Calculated properties

We ran r²SCAN+rVV10 on the 121Sb Mössbauer parameters of sodium strontium antimonide Na4SrSb2 [R-3m, no. 166] and found that its Sb isomer shift relative to InSb is 1.35 mm/s, its quadrupole coupling eQV_zz at the Sb site is -0.90 mm/s, its principal component of the electric field gradient at the antimony site is 2.05 ×10²¹ V/m² and its η of the EFG at Sb is 0.00.
We ran DFT-r2SCAN on the zinc platinum fluoride ZnPtF5 [C2/c, no. 15] and found that its size of the spin moment per platinum atom with spin-orbit interaction included is 0.38 Bohr magnetons.
When Ca2GeO4 [P21/c, no. 14] is calculated with DFT-r2SCAN, the electron occupation of the 4s subshell per germanium atom is 0.5, the centroid of the occupied Ge 4s PDOS (E_VBM = 0) is -6.37 eV, the electron occupation of the 4p subshell per germanium atom is 1.0, the centroid of the occupied Ge 4p PDOS (E_VBM = 0) is -3.58 eV, the electron occupation of the 2p subshell per oxygen atom is 5.2 and the centroid of the occupied O 2p PDOS (E_VBM = 0) is -1.87 eV.
We ran DFT-r2SCAN on the rhodium tin phosphide Rh4Sn3P [Pm, no. 6] and found that its electron occupation of the 4d subshell per rhodium atom is 8.4, its mean energy of the filled rhodium 4d states measured from the Fermi level is -2.62 eV, its electron occupation of the 5s subshell per tin atom is 1.4, its mean energy of the filled tin 5s states measured from the Fermi level is -7.74 eV, its electron occupation of the 5p subshell per tin atom is 2.5 and its mean energy of the filled tin 5p states measured from the Fermi level is -3.41 eV.
When the U-Co-Al compound UCoAl [P-62m, no. 189] is calculated with DFT-r2SCAN, the electron occupation of the 3p subshell per aluminum atom is 2.0 and the mean energy of the filled aluminum 3p states measured from the Fermi level is -2.77 eV.
We ran DFT-r2SCAN on MnIrSi [Pnma] and found that its largest sphere-integrated spin magnetisation is 3.86 Bohr magnetons and its E(best non-AM order) − E(best AM order) is -101 meV per magnetic atom. When it is measured, the ordered moment is 3.8 μB (for Mn, non-collinear cycloidal magnetic structure, neutron scattering).
When the Ni-Rh-Cu compound Ni5Rh2Cu2 [C2/m, no. 12] is calculated with DFT-r2SCAN, the mean atomic volume is 11.6 Å3/atom.
We ran r²SCAN+rVV10 on the iron tantalum selenide FeTa2Se5 [Cmcm, no. 63] and found that its formation energy from the elements is -0.78 eV atom⁻¹.
When Ca2Mg [P4/mmm] is calculated with DFT-r2SCAN, the unscreened Drude plasma energy is 4.56 eV, the minimum unscreened plasma energy over polarizations is 4.36 eV, the energy of the lowest plasmon mode is 9.22 eV, the plasmonic FOM (−Re ε/Im ε) at 633 nm is 1.6, the solar absorptivity of the opaque material is 27 % and the daylight transmittance of a 10 nm film is 56 %.
When Sr2ZnAsN [P21/m, no. 11] is calculated with r²SCAN shifted to the HSE06 gap, the computed onset–gap separation (E_onset − E_gap) is 0.29 eV, the lowest photon energy with direct absorption coefficient α_dir ≥ 10 μm⁻¹ is 2.48 eV, the optical absorption coefficient for vertical transitions at a wavelength of 589 nm is 2.3 per μm and the photovoltaic efficiency limit of a 0.5 μm film from direct optical transitions is 23.9 %.
When the strontium copper gallium germanide Sr2Cu3GaGe4 [P-4m2, no. 115] is calculated with DFT-r2SCAN, the G is 36.5 GPa, the modulus of elasticity is 94.4 GPa, the Poisson coefficient is 0.29, the theoretical density is 6.39 g/cm^3, the inverse volume compressibility is 75.9 GPa and the universal anisotropy index (5G_V/GR + KV/KR − 6) is 0.23.
When the La-Ni-Ga compound La4NiGa12 [Im-3m, no. 229] is calculated with DFT-r2SCAN, the formation energy from the elements is -0.56 eV atom⁻¹.